Calculated properties

[MACE-MPA-0 (machine-learned potential)] CoAgSi2 (space group Pmn21, orthorhombic): lowest q = 0 optical phonon frequency ν_opt (minus sign if imaginary) = 80.68 cm⁻¹